First-principles data

Formula; Symmetry; Theory; Result
SnCo5Sc12; Immm, orthorhombic; r2SCAN; "mean Bader basin volume V_Bader of Sc 14.0 Å^3; mean Bader basin volume V_Bader of Co 26.0 Å^3; mean Bader basin volume V_Bader of Sn 41.6 Å^3"
FeSrNaH6; F-43m, cubic; r2SCAN; "density of states effective mass for electrons 5.1 m_e; CB effective density of states at room temperature 2.9e+20 cm⁻³; energy of the next same-spin conduction band above the lowest conduction band 1.13 eV; density-of-states mass md* for holes 38 m_e; valence-band effective DOS at room temperature 5.9e+21 cm⁻³; splitting between the top valence band and the next same-spin band 0.00 eV"